[PBEsol on HSE06 geometries] alpha-quartz SiO2 (P3221, no. 154), pair made of zirconium incorporated on the silicon sublattice and a copper interstitial defect, charge state 0, total spin 1/2, approximate point group C1 (remark: this charge is never the stable one): integrated spin density summed over all Cu sites = 0.42 electrons, integrated spin density summed over all O sites = 0.39 electrons, integrated spin density summed over all Si sites = 0.02 electrons, integrated spin density summed over all Zr sites = 0.18 electrons
[harmonic transition-state theory on rev-vdW-DF2] the reaction CH3CH2I* → CH2CH2I* + H* on Ru(0001) precovered with 4.9 I per nm², 1.02 nm² cell (remark: this method missed its lab check on clean surfaces' barriers; an adsorbed state may be short-lived): log10 of the reverse rate coefficient in s⁻¹ per surface site at 300 °C, for unit coverages of the reacting species = 8.1
[BEEF-vdW on rev-vdW-DF2 geometries] clean gold (111) surface, ordered monolayer of the phosphonic acid C18H39O3P (R-PO(OH)2 → RPO3* + H2, R = octadecyl), packing density 3.43 molecules/nm², 1 per supercell (remark: this kind of calculation missed its lab check; such changes were mostly too negative; without the herringbone reconstruction): overlayer-induced change in work function ΔW = 0.23 eV
[PBEsol on HSE06 geometries] monoclinic ZrO2 (P21/c, no. 14), pair made of niobium incorporated on the zirconium sublattice and a fluorine interstitial defect, charge -1, spin 1/2, about C1 symmetry, nucleus: Zr with 7 O at 2.05 to 2.30 Å, 3.38 Å from the atom with the most spin (remark: not checked against measurements): quadrupolar coupling constant of ⁹¹Zr = -33.8 MHz
[r²SCAN+rVV10] rock salt Zn0.67Mg0.33O with Ca on 16.7% of the cation sites, stress-free, one quasi-random Zn24Mg16Ca8O48 cell (remark: not checked against measurements): a-axis length = 4.334 Å
[PW6B95-D3(BJ)//ωB97X-D3(BJ)] gas-phase abstraction Cu(P(CH3)3)(acac) + NH2 → Cu(CH3C(O)CHC(CH2)O)(P(CH3)3) + NH3, acac: acetylacetonate (remark: the same calculation in ωB97M-V missed its lab check on activation energies): ΔH‡ (298 K, doublet path, vs. separated reactants) = 17.7 kJ mol⁻¹
[RPBE on rescaled r²SCAN geometries] TiSi2 (Fddd, no. 70), one S atom captured by the Ti monovacancy (remark: not checked against measurements; the lowest interstitial has a host atom off its site, which may take a high barrier to reach): log10 of the vacancy-to-host-atom ratio at which half of the sulfur is trapped at 800 °C = -11.2
[PBE0-D3(BJ)//ωB97X-D3(BJ)] gas-phase formation of GeH2F2 and H2 from GeH3F and HF by protonolysis (remark: the same calculation in ωB97M-V missed its lab check on activation energies): singlet TS enthalpy relative to isolated reactants (T = 298 K) = 118.1 kJ mol⁻¹